DFT results

compound  case  functional  remark  out-of-plane polarization in the film's middle as a share of the bulk's [%]
shorted FeCAP made of (001)-oriented Pca21 ZrO2 and W(110) electrodes  8 cation planes thick, bcc W strained to fit the film, abrupt single-domain model, polarization counted from cubic fluorite, with 1/2 H added for each outermost cation at its top interface, polarized away from the top interface  r2SCAN+rVV10  not checked against measurements  106
a shorted capacitor of polar (Pca21) Hf0.5Zr0.5O2 (111) between Pt(111) electrodes  6 cation planes thick, ordered alloy, fcc Pt strained to fit the film, abrupt single-domain model, polarization counted from cubic fluorite, with La in place of all the outermost cations and 1/2 O removed for each outermost cation at its top interface, polarized toward the top interface  r2SCAN+rVV10  not checked against measurements; an electrode reconstructed  119
wurtzite-phase Zn0.67Mg0.33O (0001) layer between two grounded Si-terminated NiSi2 (111) contacts  8 cation planes thick, ordered alloy with zigzag chains of the rarer cation, fluorite-type NiSi2 strained to fit the film, abrupt single-domain model  r2SCAN+rVV10  not checked against measurements; carriers spilled into the film in r2SCAN+rVV10, so barriers and fields reflect a pinned band edge, not the interface  100
short-circuited Hf(0001)/wurtzite Al0.75Y0.25N(0001)/Hf(0001) capacitor  8 cation planes thick, ordered alloy with zigzag chains of the rarer cation, hcp Hf strained to fit the film, single domain  r2SCAN+rVV10  not checked against measurements; the electrode is strained by up to 5.0%; an interface reacted  102
zero-bias junction of FE Hf0.5Zr0.5O2(001) (Pca2_1) with Ta-terminated TaN(111) on both sides  8 cation planes thick, ordered alloy, rock-salt TaN strained to fit the film, abrupt single-domain model, polarization counted from cubic fluorite, with 1/2 O removed and 1/2 N added for each outermost cation at its top interface, polarized toward the top interface  r2SCAN+rVV10  not checked against measurements; an electrode reconstructed; a band edge is near the Fermi level in r2SCAN+rVV10, so carriers may spill into the film  84
a shorted capacitor of tetragonal (P4mm) PbTiO3 (001) on SrO-ended SrRuO3(001) and under SrO-ended SrMoO3(001)  17 cation planes thick, ending in TiO2, cubic perovskite SrRuO3 and cubic perovskite SrMoO3 strained to fit the film, abrupt single-domain model, polarized away from the top interface  r2SCAN+rVV10  not checked against measurements; carriers spilled into the film in r2SCAN+rVV10, so barriers and fields reflect a pinned band edge, not the interface  78
shorted FeCAP made of (111)-oriented Pca21 Hf0.5Zr0.5O2 and Ru(0001) electrodes  6 cation planes thick, ordered alloy, hcp Ru strained to fit the film, abrupt single-domain model, polarization counted from cubic fluorite, with Nb in place of the metal of the electrode's first plane at its top interface, polarized toward the top interface  r2SCAN+rVV10  not checked against measurements; the film became distorted at an interface  82
shorted capacitor of wurtzite Al0.67Sc0.33N (0001) on Ti-ended TiN(111) and under W(110)  8 cation planes thick, ordered alloy with zigzag chains of the rarer cation, rock-salt TiN and bcc W strained to fit the film, abrupt single-domain model, polarized toward the top interface  r2SCAN+rVV10  not checked against measurements; the bottom electrode is strained by up to 5.6%  105